Computed values

| crystal | symmetry | system | functional | remark | result |
|---|---|---|---|---|---|
| ruthenium | P6_3/mmc | pure shear stress on the (0001) plane in the [1-100] direction | r2SCAN meta-GGA | - | minimum phonon frequency over q-points commensurate with a small supercell at a shear strain of 12.2% (excluding acoustic modes at Γ, imaginary given as negative) 2.75 THz |
| molybdenum disilicide | I4/mmm | C11b phase, pure shear stress on the (010) plane in the [100] direction | r2SCAN meta-GGA | past the first instability in r2SCAN | minimum phonon frequency over q-points commensurate with a small supercell at a shear strain of 17.5% (excluding acoustic modes at Γ, imaginary given as negative) -3.96 THz; minimum phonon frequency over q-points commensurate with a small supercell at a shear strain of 21% (excluding acoustic modes at Γ, imaginary given as negative) -5.54 THz; minimum phonon frequency over q-points commensurate with a small supercell at a shear strain of 24.5% (excluding acoustic modes at Γ, imaginary given as negative) -6.56 THz |
| Ta | Im-3m | under a constant hydrostatic pressure of 8 GPa, in tension along [111], other stresses relaxed, stress and strain counted from the hydrostatic state | r2SCAN meta-GGA | - | minimum phonon frequency over q-points commensurate with a small supercell at a tensile strain of 20% (excluding acoustic modes at Γ, imaginary given as negative) 0.39 THz |
| titanium disilicide | Fddd | structure type C54, axis convention c > a > b, tensile axis [001], other σij = 0 | r2SCAN meta-GGA | past the first instability in r2SCAN | minimum phonon frequency over q-points commensurate with a small supercell at a tensile strain of 10% (excluding acoustic modes at Γ, imaginary given as negative) 1.72 THz; minimum phonon frequency over q-points commensurate with a small supercell at a tensile strain of 17.5% (excluding acoustic modes at Γ, imaginary given as negative) -4.40 THz |
| silica | P3_121 | α-quartz structure, uniaxial tension along [10-10], all other stress components relaxed | r2SCAN meta-GGA | - | minimum phonon frequency over q-points commensurate with a small supercell at a tensile strain of 42.5% (excluding acoustic modes at Γ, imaginary given as negative) 2.68 THz |
| iridium | Fm-3m | pure shear stress on the (110) plane in the [1-10] direction | r2SCAN meta-GGA | past the first instability in r2SCAN | minimum phonon frequency over q-points commensurate with a small supercell at a shear strain of 14% (excluding acoustic modes at Γ, imaginary given as negative) -0.95 THz; minimum phonon frequency over q-points commensurate with a small supercell at a shear strain of 24.5% (excluding acoustic modes at Γ, imaginary given as negative) -3.72 THz |
| indium phosphide | F-43m | (100) equi-biaxial tensile straining with free Poisson relaxation perpendicular to the plane | r2SCAN meta-GGA | - | frequency of the softest non-translational phonon mode in a small supercell under 20% biaxial strain (negative values denote imaginary modes) 1.35 THz |
| gallium nitride | P6_3mc | B4 structure, tensile axis ∥ [10-11], uniaxial stress state | r2SCAN meta-GGA | - | minimum phonon frequency over q-points commensurate with a small supercell at a tensile strain of 17.5% (excluding acoustic modes at Γ, imaginary given as negative) 1.77 THz |